r2SCAN+rVV10 gives LiBa4Ag3 intermetallic (No. 25) a bulk modulus B0 of 20 GPa. r²SCAN gives Sc3TiNi4 intermetallic (No. 123) a bulk modulus B0 of 127 GPa. r²SCAN gives Hf2Pd3Zn intermetallic (No. 99) a bulk modulus B0 of 161 GPa. r2SCAN+rVV10 gives Al1 Cu1 P2 S6 (No. 146) a bulk modulus B0 of 37 GPa. r²SCAN gives ZnCr5Se8 (C2/m) a bulk modulus B0 of 68 GPa. r2SCAN+U predicts that Ni4 O12 P3 (No. 14) has a bulk modulus B0 of 91 GPa. r2SCAN+U gives GdCuW2O8 (gadolinium copper tungsten oxide) (No. 2) a bulk modulus B0 of 103 GPa. r2SCAN+U gives VSO4 (Cmcm) a bulk modulus B0 of 83 GPa. r²SCAN predicts that SrCa3Sn4O12 (Pm) has a bulk modulus B0 of 165 GPa. r²SCAN predicts that CaYMg intermetallic (No. 129) has a bulk modulus B0 of 28 GPa. r²SCAN gives Y3Co3Ga8 intermetallic (No. 71) a bulk modulus B0 of 98 GPa. r2SCAN+rVV10 gives Ti2MoZn (P4/mmm) a bulk modulus B0 of 143 GPa. r2SCAN+rVV10 predicts that In4SbTe3 (Pm-3m) has a bulk modulus B0 of 53 GPa. r²SCAN predicts that PdAl4Si (palladium aluminum silicide) (No. 166) has a bulk modulus B0 of 99 GPa. r²SCAN predicts that FeSb3O7 (P21) has a bulk modulus B0 of 85 GPa. r2SCAN+rVV10 predicts that Cs2Mg3Te4 (cesium magnesium telluride) (No. 72) has a bulk modulus B0 of 20 GPa. r²SCAN gives Bi4Ir6O19 (bismuth iridium oxide) (No. 197) a bulk modulus B0 of 116 GPa. r²SCAN gives MnFeB2 (manganese iron boride) (No. 38) a bulk modulus B0 of 240 GPa. r2SCAN+rVV10 gives 1T-SiTe2 a bulk modulus B0 of 33 GPa. r2SCAN+U predicts that Ag1 Ni2 O6 Se1 (No. 1) has a bulk modulus B0 of 164 GPa. r²SCAN predicts that Ti3Cu4Al2 intermetallic (No. 139) has a bulk modulus B0 of 138 GPa. r2SCAN+U predicts that NiPt3O6 (Cmmm) has a bulk modulus B0 of 222 GPa. GGA-PBEsol gives Ba2NbO4 (barium niobium oxide) (No. 139) a bulk modulus B0 of 124 GPa. r²SCAN gives ZnBe2Te3 (zinc beryllium telluride) (No. 9) a bulk modulus B0 of 56 GPa. r2SCAN+rVV10 gives Pr4Pt3Te (P63/mmc) a bulk modulus B0 of 79 GPa. r2SCAN+rVV10 predicts that C15b HfNi5 has a bulk modulus B0 of 212 GPa. r²SCAN gives strontianite (SrCO3) a bulk modulus B0 of 65 GPa. Experimentally, it has a bulk modulus of 59 GPa (strontianite (aragonite type), single crystal, 298 K, adiabatic, from single-crystal stiffnesses, Brillouin spectroscopy). r2SCAN+rVV10 predicts that Al2BiSb (aluminum bismuth antimonide) (No. 115) has a bulk modulus B0 of 52 GPa. r2SCAN+rVV10 predicts that Sc3Mg8 intermetallic (No. 166) has a bulk modulus B0 of 46 GPa. r²SCAN predicts that Ti3WC4 (I4/mmm) has a bulk modulus B0 of 301 GPa. r2SCAN+rVV10 predicts that GeSeS (I212121) has a bulk modulus B0 of 25 GPa. r²SCAN gives Bi2O2(SO4) (C2/c) a bulk modulus B0 of 92 GPa.